r2SCAN+rVV10 gives the reaction O-H* + Ga2Cl6 → O-Ga2Cl5* + HCl (first ligand exchange) on α-Al2O3(0001), hydroxylated, 15.3 bridging OH groups/nm² (1.37 nm² cell) a d(H–Cl) at the TS (bond formed) of 1.43 Å, a d(Ga–O) at the TS (bond formed) of 1.87 Å, a TS bond length of the O–H bond that is cleaved of 1.42 Å, a TS bond length of the Ga–Cl bond that is cleaved of 3.05 Å and a lower bound on the imaginary mode frequency at the first-order saddle point of 260 cm-1.